DFT results

At the r2SCAN level, ScInIrO6 [P-31c] shows a one-dimensional rms displacement of Sc atoms at 0 K of 0.043 Å, a one-dimensional rms displacement of In atoms at 0 K of 0.033 Å, a one-dimensional rms displacement of Ir atoms at 0 K of 0.026 Å and a one-dimensional rms displacement of O atoms at 0 K of 0.054 Å.